With DFT-LDA, we obtain for the (100) surface of CaN2 (I4/mmm) (7.1-Å-thick slab) (remark: doubtful: it includes the strain energy of another functional's geometry) an E_surf of 0.80 J/m².
With PET-OMAD-S (machine-learned potential), we obtain for the (010) surface of ScInN2 (Cmmm) (11.5-Å-thick slab) an E_surf of 1.09 J/m².
With MACE-MPA-0 (machine-learned potential), we obtain for the (11-20) surface of SrIn2SbP (P63mc) (8.8-Å-thick slab) an E_surf of 0.49 J/m².
With DFT (PBEsol), we obtain for the (001) surface of β-SbO2 (6.5-Å-thick slab) an E_surf of 1.28 J/m².
Calculations on the (101) surface of anti-ThCr2Si2-type Gd2BiO2 (7.4-Å-thick slab) with DFT (PBEsol) yield an E_surf of 0.95 J/m².
Calculations on the (100) surface of Mg5ZnO6 (C2/m) (19.2-Å-thick slab) with DFT (PBE) yield an E_surf of 0.87 J/m².
Calculations on the (001) surface of CaBi2 (Cmcm) (9.1-Å-thick slab) with DFT (PBEsol) yield an E_surf of 0.59 J/m².
With DFT (PBEsol), we obtain for the (010) surface of CoFe (Imma) (7.9-Å-thick slab) an E_surf of 2.73 J/m².
With PET-OMAD-S (machine-learned potential), we obtain for the (10-10) surface of TaGeC2 (P63mc) (14.1-Å-thick slab) an E_surf of 1.75 J/m².
With PET-OMAD-S (machine-learned potential), we obtain for the (10-10) surface of wurtzite ZnTe (3.8-Å-thick slab) an E_surf of 0.26 J/m². In experiments on ZnTe (F-43m), the surface energy is 0.56 J/m² ((110) face, fracture energy, fracture experiments).
Calculations on the (11-20) surface of Al2CTe (R3m) (9.1-Å-thick slab) with r2SCAN+SOC (remark: doubtful: it includes the strain energy of another functional's geometry) yield an E_surf of 0.43 J/m².
With PET-OMat-S (machine-learned potential), we obtain for the (100) surface of PtNi3 (C2/m) (4.2-Å-thick slab) an E_surf of 1.83 J/m².